DFT results

H-transfer step from adsorbed CHNH2 to the Mo(111) surface, CHNH2* → CHNH* + H* / harmonic transition-state theory on RPBE//rev-vdW-DF2 / log10 k_fwd (s⁻¹) at 200 °C: 6.6 / log10 k_fwd (s⁻¹) at 300 °C: 7.8 / log10 k_fwd (s⁻¹) at 400 °C: 8.7 / log10 of the backward rate constant in site⁻¹ s⁻¹ at 300 °C and unit coverages: 2.5
reaction Ru(CH3)(Cp)* → Ru(CH3)* + (Cp)* on Ru(0001) / harmonic transition-state theory on RPBE//rev-vdW-DF2 (remark: DFT didn't follow the whole path) / log10 k_fwd (s⁻¹) at 200 °C: 8.9 / log10 k_fwd (s⁻¹) at 300 °C: 9.6 / log10 k_fwd (s⁻¹) at 400 °C: 10.2 / log10 of the backward rate constant in site⁻¹ s⁻¹ at 300 °C and unit coverages: 3.7